Simulation summary

Task: estimate the (RPA+rSE)@PBEsol//r2SCAN+rVV10 result for the reaction NH2(surface) + HCl(g) → Cl(surface) + NH3(g) on AlN(10-10), with one NH2 on each top Al and one H on each top N, after replacing 2.2 NH2 per nm² by Cl (0.93 nm² cell) (remark: not checked against measurements).
Answer: mean reaction energy (from zero up to this coverage) -1.01 eV

Task: estimate the HSE06 on r2SCAN+rVV10 geometries result for the 180° domain wall on the (10-10) plane in wurtzite Al₀.₄₁₇Ga₀.₅₈₃N (the zigzag inversion boundary IDB*, one random arrangement of 216 sites) (remark: not checked against measurements).
Answer: wall energy 301 mJ/m² and mean barrier for the wall to move one step, held flat 564 mJ/m²

Q: What does rev-vdW-DF2 give for the reaction W((CH3)3CN)(N(CH3)2)2* → W(N(CH3)2)2* + (CH3)3CN* on W(110) (remark: this method missed its lab check)?
A: The activation barrier from the adsorbed reactant is 1.00 eV.

Q: What does HSE06 (relaxed in HSE06) + transition-state theory with r2SCAN prefactors give for oxygen vacancy in amorphous Ga₂O₃ (180-atom sample no. 5) (remark: a learned potential made the glass; not checked against measurements)?
A: The log10 of the defect's diffusivity in cm²/s (at 100 °C, Fermi level at the conduction band minimum, with trapping at charge 0) is -33.9, the log10 of the defect's diffusivity in cm²/s (at 200 °C, Fermi level at the conduction band minimum, with trapping at charge 0) is -26.7, the log10 of the defect's diffusivity in cm²/s (at 300 °C, Fermi level at the conduction band minimum, with trapping at charge 0) is -22.1 and the log10 of the defect's diffusivity in cm²/s (at 400 °C, Fermi level at the conduction band minimum, with trapping at charge 0) is -18.9.

Q: What does DFT-r2SCAN give for an O atom (bonded to 3 In and 1 Ga; 3.40 Å from the defect) at an O vacancy holding one H (charge +1; as H on metal; the missing O was bonded to 1 In, 1 Ga and 2 Zn; nearest metals Zn at 1.6 Å, In at 2.2 Å, Zn at 2.6 Å, Ga at 3.1 Å and In at 3.4 Å) in amorphous InGaZnO4 (cooled at 270 K/ps) (remark: such values missed their lab check; a learned potential made the glass; includes a lasting rearrangement of the glass)?
A: The quadrupole coupling C_Q of ¹⁷O is 2.63 MHz and the field-gradient asymmetry η is 0.79.

Q: What does optB88-vdW//r2SCAN+rVV10 give for ethanethiol adsorbed on bare TiN(100) (1.16 nm² cell) (remark: not checked against measurements)?
A: The molecular adsorption energy (negative if bound) is -0.85 eV.

Q: What does r2SCAN+rVV10//rev-vdW-DF2 give for the (210) Mo₃Si surface (space group #223) (outer planes as cut: Mo/Mo4Si/Mo/Si at depths of 0.0/0.5/1.1/1.6 Å) (remark: not checked against measurements)?
A: The surface energy (at mid-range chemical potentials) is 3.44 J/m².

Task: estimate the harmonic transition-state theory on rev-vdW-DF2 result for *RhCl(CO)₂ + *AlH₂ → *Rh(CO)₂ + *AlH₂Cl on the mixed Al/Rh-terminated RhAl(110) surface (remark: this method missed its lab check on barriers; the saddle is only one stage's, and another may be higher; DFT didn't follow the whole path; the saddle is mainly another motion than the bond's breaking).
Answer: log10 of the forward rate constant in s⁻¹ (200 °C, per site at unit coverages) 9.0, log10 of the forward rate constant in s⁻¹ (300 °C, per site at unit coverages) 9.8, log10 of the forward rate constant in s⁻¹ (400 °C, per site at unit coverages) 10.3 and log10 of the backward rate constant in s⁻¹ (300 °C, per site at unit coverages) -2.6

Task: estimate the DD-r2SCAN result for a Ga_{Hf} center in ZrHfO₄ (space group #7) (net spin 2 μB at charge +1 and 1 μB at charge 0, in a metastable form at charge 0) (remark: the same atoms are lower as another defect; the host also self-traps holes; from an extrapolated curve; such barriers missed their lab check, and real ones can be far lower).
Answer: classical capture barrier from the configuration-coordinate curves (hole capture at charge 0) 0.01 eV and Marcus capture barrier (hole capture at charge 0) 0.01 eV

Q: What does LAK on r2SCAN geometries give for an O atom (bonded to 2 In and 2 Zn; 3.39 Å from the defect) at an O vacancy holding one H (charge -1; as H on metal; the missing O was bonded to 2 In, 1 Ga and 1 Zn; nearest metals Ga at 2.1 Å, In at 2.1 Å, Zn at 2.4 Å, In at 2.5 Å and In at 3.6 Å) in amorphous 3:2:1 indium-gallium-zinc oxide (remark: such values missed their lab check; a learned potential made the glass; metals trap two of the electrons, and in HSE06 such forms are almost never as stable as charge +1; includes a lasting rearrangement of the glass; the sign means little, as η is near 1)?
A: The quadrupole coupling C_Q of ¹⁷O is 1.38 MHz.

Q: What does transition-state theory on ωB97M-V//r2SCAN+rVV10 give for the reaction O-H* + Hf(MeCp)2Me(OMe) → O-Hf(MeCp)2Me* + MeOH (Hf(MeCp)2Me(OMe) = methoxo(methyl)bis(methylcyclopentadienyl)hafnium) on amorphous SiO₂ with 4.1 OH per 100 Å² of surface (1.45 nm² cell, gas at 10 Pa) (remark: r2SCAN+rVV10 missed its lab check on sticking probabilities; one patch of a glass that a learned potential made; the reference surface relaxed to a lower form; the slab has a lower form)?
A: The log10 of the net rate per site in s⁻¹, ignoring competing reactions (150 °C) is 2.5, the log10 of the net rate per site in s⁻¹, ignoring competing reactions (250 °C) is 2.9, the log10 of the net rate per site in s⁻¹, ignoring competing reactions (350 °C) is 1.7 and the log10 of the net rate per site in s⁻¹, ignoring competing reactions (450 °C) is 0.8.

Task: estimate the RPBE//rev-vdW-DF2 result for CH₃C(CH)OH* → CH₂C(CH)OH* + H* on Rh(111) (remark: not checked against measurements).
Answer: reaction energy (each species adsorbed separately) -0.08 eV

Q: What does DFT-HSE06 give for oxygen vacancy near the a-Al₂O₃/a-InGa₃Zn₂O₈ interface (0.3 Å into the amorphous InGa3Zn2O8 from interface 1, at a site bonded to 1 Al + 1 Ga + 1 Zn) (remark: one site in one model; one charge is only metastable; the glass itself may hold the carrier; includes a wider rearrangement of the stack; not converged with the cell's size; a lower structure may be missing; this method missed its lab check; includes rebonding)?
A: The vertical level above valence band of amorphous InGa3Zn2O8 (charge +1 to +2) is 0.57 eV, the relaxation energy after the vertical transition (charge +1 to +2) is 3.13 eV and the mass-weighted displacement ΔQ between the charge states (+2/+1) is 12.0 amu^½ Å.

Q: What does DFT-PBEsol give for the band of the Ge-B stretch of BH2 bonded to two Ge (mixed with the skeletal bend at GeH bonded to B, Ge and two Si; the higher in wavenumber of 2 such; one mode per cell) at the reacting site after the step BH3(g) + H* → BH2* + H2(g) (at a surface Ge atom next to Ge) on H-covered Si(001)-2×1 (2.4 nm² cell) (remark: the product may have lower forms)?
A: The harmonic wavenumber is 586 cm-1.

Task: estimate the rev-vdW-DF2 result for surface-bound PF₃ on the (111) facet of iridium (1.03 nm² cell).
Answer: work function (6.8 per nm²) 5.51 eV and mean Bader charge per adsorbate (6.8 per nm²) 0.12 e

Q: What does DFT-PBEsol give for the band of the O-H stretch of hydrogen-bonded OH bonded to two Hf (the higher in wavenumber of 2 such; one mode per cell) at the reacting site after the step O-H* + SiMe3(NMe2) → O-SiMe3* + HNMe2 on hydroxylated m-HfO₂(001) (7.6 μ-OH per nm²) (1.1 nm² cell) (remark: not checked against measurements; the product may have lower forms)?
A: The infrared intensity (per cell, field normal to the surface) is 1.2 km/mol.